Computed values

According to r2SCAN+rVV10, Ga2 P1 Se1 (P3m1, trigonal) has a bulk modulus of 47 GPa.

According to r2SCAN+U, Mg2 O8 W3 (R3m, rhombohedral) has a net magnetic moment of 0.00 μB/atom.